tetragonal Sc5Sn2Sb (I4/mcm, #140) by DFT-r2SCAN → average partial charge on scandium by Bader partitioning 1.26 e, average partial charge on tin by Bader partitioning -1.94 e, average partial charge on antimony by Bader partitioning -2.12 e
Zr5TaC6 (C2/m) by DFT-r2SCAN → electronic density of states at the Fermi level N(E_F) 0.17 per eV per atom
C10H14 (P21/c) by r2SCAN+rVV10 → first-neighbor distance r(C–H) 1.09 Å, nearest-neighbour C–C distance 1.31 Å
tetragonal Ni4IrPt5 (P4/mmm, #123) by DFT-r2SCAN → interband ε_2 averaged over 800–2500 nm 62
tetragonal Hf5NbRh4 (P4/mmm, #123) by DFT-r2SCAN → resistivity × MFP, worst axis 42.0 ×10⁻¹⁶ Ω m²
tetragonal K2Mg2InCl7 (I4/mmm, #139) by r2SCAN+rVV10 → V/N 25.5 Å³ per atom
orthorhombic Li2VO2(PO4) (Pna2_1, #33) by DFT-r2SCAN → electron effective mass along the c axis 7.1 m0, electron effective mass m_e* along the b direction 7.6 m0, m_e* along a 39 m0
rhombohedral KTlGa2Cl8 (R-3, #148) by r2SCAN+rVV10 → energy above hull (E_hull) 7 meV per atom, E_coh 3.24 eV/atom, mass per unit volume 3.26 g/cm3, DFT+SOC formation energy -1.574 eV/atom
orthorhombic Pd2ZrTe4 (Cmcm, #63) by DFT-r2SCAN → number of electrons in occupied 5p states per Te atom 4.3, E_F-referenced center of mass of the occupied Te 5p partial DOS -3.30 eV
triclinic Ni7IrZn4 (P-1, #2) by DFT-r2SCAN → formation energy per atom -0.13 eV/atom
Sr3Sc2HfAs6 (C2/m) by r2SCAN+rVV10 → bare intraband plasma frequency ħω_p 3.13 eV, smallest principal value of unscreened ħω_p 2.48 eV, lowest-energy plasmon 15.22 eV, solar absorptance at zero transmittance 61 %, luminous transmittance T_lum for a 10 nm thin film 45 %, width of the photon-energy range with hyperbolic dispersion 0.00 eV
rhombohedral CaNiGaSi (R3m, #160) by DFT-r2SCAN → Bader volume averaged over Ca sites 14.6 Å3, Bader volume averaged over Ni sites 17.3 Å3, Bader volume averaged over Ga sites 22.0 Å3, Bader volume averaged over Si sites 19.7 Å3
orthorhombic Be2MnBr6 (Ibam, #72) by r2SCAN+U+rVV10 → number of electrons in occupied 3d states per Mn atom 5.2, band center ε_3d − E_VBM of occupied Mn states -2.90 eV, number of electrons in occupied 4p states per Br atom 5.3, band center ε_4p − E_VBM of occupied Br states -1.77 eV
C5H9NO2PbS (P21) by r2SCAN+rVV10 → in-plane electron effective mass 1.2 m0, m_e* (DOS) 1.9 m0, effective density of states in the conduction band at 300 K 6.4e+19 cm^-3, splitting between the lowest and second-lowest conduction bands 0.35 eV, effective mass of a hole (m*_h) 1.6 m0, hole mass m_h along the layers 1.1 m0
tetragonal ScRh2P2 (I4/mmm, #139) by DFT-r2SCAN → V/N 14.6 Å³ per atom
monoclinic Cs2Se3S2 (C2/m, #12) by r2SCAN+rVV10 → imaginary part of the interband dielectric function at 3 eV 4.0, imaginary part of the interband dielectric function at 5 eV 2.3